Calculated properties

Crystal; Symmetry; System; Theory; Remark; Result
B-Nb2O5; C2/c; Lu substituting for Nb, 1 in 8; LDA; doubtful: it includes the strain energy of another functional's geometry; substitution energy E_sub 3.42 eV
HgCd2SSe2; Cmc21, #36; (010) surface plane, 7.4 Å film; sX-LDA; -; ionization potential 6.38 eV
AuSb; Pnma, #62; -; optB86b-vdW; doubtful: it includes the strain energy of another functional's geometry; formation energy -0.03 eV atom⁻¹
Al2InNP2; I-4m2, #119; (100) surface plane, 7.5 Å film; HISS; doubtful: it includes the strain energy of another functional's geometry; γ_surf 0.78 J/m²